Computed values

InGaZnO₄ with an amorphous structure, O atom (bonded to 4 In; 3.83 Å from the defect) at interstitial H (charge -1; as a hydroxyl; nearest metals Ga at 2.6 Å, Zn at 2.6 Å, Zn at 2.7 Å, In at 3.0 Å and Ga at 3.2 Å)
functional: LAK on r²SCAN geometries
remark: such values missed their lab check; a learned potential made the glass; it may ionize in a larger cell; metals trap two of the electrons, and in HSE06 such forms are almost never as stable as charge +1; includes a lasting rearrangement of the glass
oxygen-17 quadrupolar coupling C_Q: -1.65 MHz